Simulation summary

[DFT-r2SCAN] InAl2B2As5 (P1, no. 1), neutral Va_B center (site 1 of 2), calculated in a cell of 30 atoms: mean outward NN displacement Δr around the defect = -0.032 Å, maximum host-atom displacement = 0.324 Å
[DFT-r2SCAN] ordered Sc0.5In0.25Al0.25N (Cmmm, no. 65), neutral Al_In center, calculated in a cell of 48 atoms: mean outward NN displacement Δr around the defect = -0.164 Å, maximum host-atom displacement = 0.219 Å
[DFT-r2SCAN] Al6P4AsSb (Pm, no. 6), neutral Va_P center (site 2 of 4), calculated in a cell of 48 atoms: mean outward NN displacement Δr around the defect = -0.112 Å, maximum host-atom displacement = 0.447 Å
[DFT-PBEsol] Hf2CoAl3 (P63/mmc, no. 194), neutral Al_Hf center, calculated in a cell of 36 atoms: mean outward NN displacement Δr around the defect = -0.014 Å, maximum host-atom displacement = 0.176 Å
[DFT-PBEsol] USbTe (P4/nmm, no. 129), neutral Va_Sb center, calculated in a cell of 24 atoms: mean outward NN displacement Δr around the defect = -0.060 Å, maximum host-atom displacement = 0.158 Å
[DFT-r2SCAN] ordered Cd0.625Zn0.375S0.875Se0.125 (P3m1, no. 156), neutral Se_S center (site 7 of 7), calculated in a cell of 48 atoms: mean outward NN displacement Δr around the defect = 0.088 Å, maximum host-atom displacement = 0.092 Å
[DFT-r2SCAN] ordered CdS0.875Se0.125 (Pmm2, no. 25), neutral Va_Cd center (site 1 of 6), calculated in a cell of 32 atoms: mean outward NN displacement Δr around the defect = -0.115 Å, maximum host-atom displacement = 0.250 Å
[DFT-r2SCAN] Ti4Al3 (Cmmm, no. 65), neutral Va_Ti center (15-fold site), calculated in a cell of 28 atoms: mean outward NN displacement Δr around the defect = 0.033 Å, maximum host-atom displacement = 0.082 Å
[DFT-r2SCAN] Ti5O (C2/c, no. 15), neutral Va_Ti center (site 2 of 3), calculated in a cell of 36 atoms: mean outward NN displacement Δr around the defect = 0.075 Å, maximum host-atom displacement = 0.077 Å
[DFT-r2SCAN] Ba2Au5Ag5 (Pmmm, no. 47), neutral Va_Ba center (next to 12 Ag and 6 Au), calculated in a cell of 24 atoms: mean outward NN displacement Δr around the defect = -0.039 Å, maximum host-atom displacement = 0.155 Å
[DFT-r2SCAN] Ba2PdCuAl6 (R-3m, no. 166), neutral Va_Cu center, calculated in a cell of 40 atoms: mean outward NN displacement Δr around the defect = -0.061 Å, maximum host-atom displacement = 0.087 Å
[DFT-r2SCAN] YNi4Ga6 (P-6m2, no. 187), neutral Va_Ni center (8-fold site), calculated in a cell of 33 atoms: mean outward NN displacement Δr around the defect = -0.013 Å, maximum host-atom displacement = 0.060 Å